Simulation summary

With DFT (r2SCAN), we obtain for a Sc-for-B substitution in cubic boron arsenide (space group No. 216) a unpaired electrons (charge +2) of 0.0, a unpaired electrons (charge +1) of 1, a unpaired electrons (charge 0) of 0.0 and a local moment on the Sc atom (charge +1, in its PAW sphere) of 0.04 μB. Calculations on a Nb-for-Al substitution in luzonite-type Ga₀.₇₅Al₀.₂₅As (alloy with ordered site occupancies) with DFT (r2SCAN) (remark: the spin is unsure) yield a unpaired electrons (charge +2) of 0.0, a unpaired electrons (charge +1) of 1, a unpaired electrons (charge 0) of 2, a local moment on the Nb atom (charge +1, in its PAW sphere) of 0.73 μB and a local moment on the Nb atom (charge 0, in its PAW sphere) of 1.33 μB.